Computed values

Q: What does DD-PBE0 on HSE06 geometries give for Cl on the C site (ClC) in 4H-SiC (polytype: 4H, defect charge: 0, total spin: 1/2, C site: hexagonal, approx. defect point group: Cs)?
A: The total spin population on the C atoms is 0.31 electrons, the total spin population on the Cl atoms is 0.02 electrons and the total spin population on the Si atoms is 0.67 electrons.

Task: estimate the r2SCAN on HSE06 geometries result for interstitial C paired with interstitial C (C_i–C_i) in diamond cubic Si (Q = -1, S = 1/2, point group ~Cs).
Answer: total spin population on the C atoms 0.58 electrons and total spin population on the Si atoms 0.42 electrons